DFT results

Task: estimate the rev-vdW-DF2 result for triclinic Hf2SnSTe4Se (P1, No. 1) (remark: doubtful: it includes the strain energy of another functional's geometry).
Answer: enthalpy of mixing ΔH_mix from the Cm end members Hf2SnSSe5 and Hf2SnSTe5 9.424 meV/atom